Computed values

DFT (LDA) predicts that sulfur replacing chlorine (S_Cl) in ClIRb₂ (P4/mmm) (substitution level 1/8) (remark: doubtful: it includes the strain energy of another functional's geometry) has a ΔE_sub of 3.3 eV.
SevenNet-0+D3(BJ) (machine-learned potential) gives selenium replacing sulfur (Se_S) (next to 3 Bi) in BiS₂Sb₃Te₄ (Cm) (substitution level 1/6) a ΔE_sub of 0.0 eV.
PET-MAD-S 1.6 (machine-learned potential) gives tellurium replacing phosphorus (Te_P) in gallium phosphide (substitution level 1/16) a ΔE_sub of 0.6 eV.
AM05 predicts that Mo substituting for Ta (site 2 of 2) in Ta3WN4 (P-6m2) (1 in 12) (remark: doubtful: it includes the strain energy of another functional's geometry) has a ΔE_sub of 1.6 eV.
SevenNet-l3i5 (machine-learned potential) predicts that chlorine replacing nitrogen (Cl_N) in titanium nitride (P6₃/mmc) (substitution level 1/18) has a ΔE_sub of 2.6 eV.
PET-OMat-S (machine-learned potential) gives zinc replacing indium (Zn_In) in CuAu-ordered AlAs₂In (substitution level 1/8) a ΔE_sub of 0.2 eV.
RPBE gives tantalum replacing zirconium (Ta_Zr) in MoRh₃Zr₂ (R-3m) (-1.5% biaxial strain in the (0001) plane (cubic {111}), 1 in 8 substituted) (remark: doubtful: it includes the strain energy of another functional's geometry) a ΔE_sub of 0.9 eV.
SevenNet-l3i5 (machine-learned potential) predicts that nickel replacing copper (Ni_Cu) in cubic Laves phase Be₂Cu (substitution level 1/8) has a ΔE_sub of -0.8 eV.
LAK gives gold replacing lithium (Au_Li) in Li₂Sn₅ (P4/mbm) (substitution level 1/8) (remark: doubtful: it includes the strain energy of another functional's geometry) a ΔE_sub of 1.1 eV.
DFT (LDA) predicts that phosphorus replacing germanium (P_Ge) (2-fold site) in C₂Ge₂Si₃Sn (Pmm2) (+3% biaxial strain in the (001) plane (indexed on the ordered cell), 1 in 8) has a ΔE_sub of -0.2 eV.
DFT-PBEsol predicts that antimony replacing tin (Sb_Sn) in cubic barium stannate (Pm-3m) (substitution level 1/7) (remark: doubtful) has a ΔE_sub of 0.6 eV.
PW91 gives O substituting for N (next to 6 Nb) in Nb2WCN2 (P3m1) (1 in 8) (remark: doubtful: it includes the strain energy of another functional's geometry) a ΔE_sub of -1.1 eV.
AM05 gives lead replacing platinum (Pb_Pt) in IrMo₆Pt (Pm-3) (substitution level 1/4) (remark: doubtful: it includes the strain energy of another functional's geometry) a ΔE_sub of 2.2 eV.
SevenNet-0+D3(BJ) (machine-learned potential) predicts that phosphorus replacing oxygen (P_O) (site 3 of 3) in O₆Si₂Ti (C2) (substitution level 1/24) has a ΔE_sub of 5.7 eV.
DFT-PBEsol predicts that mercury replacing cadmium (Hg_Cd) (site 3 of 4) in Cd₄MgS₆Zn (P3m1) (substitution level 1/16) has a ΔE_sub of 0.9 eV.
PBE+D3(BJ) gives phosphorus replacing selenium (P_Se) (next to 1 Cd and 3 Zn) in CdSSeZn (P3m1) (substitution level 1/8) (remark: doubtful: it includes the strain energy of another functional's geometry) a ΔE_sub of 1.8 eV.
PET-OMat-S (machine-learned potential) gives As substituting for Ge (next to 2 Si and 2 Sn) in SnSi3Ge4 (Amm2) (1 in 16) a ΔE_sub of -0.1 eV.
DFT-PBEsol gives phosphorus replacing germanium (P_Ge) (site 6 of 6) in GeSi (P1) (substitution level 1/24) (remark: doubtful: it includes the strain energy of another functional's geometry) a ΔE_sub of 0.2 eV.
MACE-MPA-0 (machine-learned potential) gives Ag substituting for Ni (site 2 of 2) in CoNi4Si10 (Immm) (1 in 8) a ΔE_sub of 3.5 eV.
PET-OMat-S (machine-learned potential) predicts that arsenic replacing selenium (As_Se) in 2H-tungsten diselenide (substitution level 1/16) (remark: doubtful: it includes the strain energy of another functional's geometry) has a ΔE_sub of 1.2 eV.
r2SCAN+rVV10 gives As substituting for Sb in zinc-blende InSb (F-43m) (1 in 16) a ΔE_sub of -0.2 eV.
SevenNet-l3i5 (machine-learned potential) gives Bi substituting for Sn in ZrSnSe3Te (P3m1) (1 in 4) (remark: doubtful: it includes the strain energy of another functional's geometry) a ΔE_sub of 0.4 eV.
PBE+D3(BJ) gives boron replacing carbon (B_C) (site 4 of 5) in C₅Si₄Sn (P3m1) (substitution level 1/15) (remark: doubtful: it includes the strain energy of another functional's geometry) a ΔE_sub of 1.5 eV.
optB88-vdW gives bromine replacing selenium (Br_Se) (site 4 of 4) in S₂Se₄Sn₃ (P3m1) (substitution level 1/16) (remark: doubtful: it includes the strain energy of another functional's geometry) a ΔE_sub of -0.8 eV.
DFT-PBE gives Al substituting for Ge in CGeSi6 (P3m1) (1 in 4) a ΔE_sub of 0.5 eV.
PBE+D3(BJ) gives scandium replacing tin (Sc_Sn) in Se₆Sn₂Ta (P-3m1) (substitution level 1/8) a ΔE_sub of -2.6 eV.
revPBE gives Bi substituting for Sn in SnSeO4 (Pnma) (1 in 4) (remark: doubtful: it includes the strain energy of another functional's geometry) a ΔE_sub of 1.0 eV.
DFT-PBEsol predicts that Zr substituting for Ta in TaNbCr4 (F-43m) (1 in 4) has a ΔE_sub of 0.2 eV.
MACE-MPA-0 (machine-learned potential) gives gallium replacing silicon (Ga_Si) in HfPdSi (Pnma) (substitution level 1/8) a ΔE_sub of 0.8 eV.
PET-OMat-S+D3(BJ) (machine-learned potential) gives arsenic replacing tellurium (As_Te) (next to 3 Ga) in GaIn₃Se₂Te₂ (P3m1) (substitution level 1/8) a ΔE_sub of 0.7 eV.
DFT-PBEsol predicts that gallium replacing germanium (Ga_Ge) in C₅GeSi₄ (I-4) (substitution level 1/4) has a ΔE_sub of 1.3 eV.
SevenNet-0+D3(BJ) (machine-learned potential) gives N substituting for O (site 2 of 3) in MgSiO3 (C2/m) (1 in 18) a ΔE_sub of 5.5 eV.